Calculated properties

Compound & Symmetry & Theory & Result & experimental value \\
\hline
Ba₂CuTe₃ & #174 & PBEsol & density 4.238 g/cm³; mean distance to the nearest neighbour 2.778 Å; lattice constant a 7.903 Å; lattice constant c 5.223 Å; mean distance from the Te site to its first shell of neighbours 2.473 Å & - \\
WTe2 & Pnma & rVV10 & density 8.977 g/cm³; mean distance to the nearest neighbour 2.791 Å; lattice constant a 6.371 Å; lattice constant b 3.567 Å; lattice constant c 14.29 Å; shortest distance from W to another atom 2.755 Å & WTe2 (Pmn21): density = 9.43 g/cm³ \\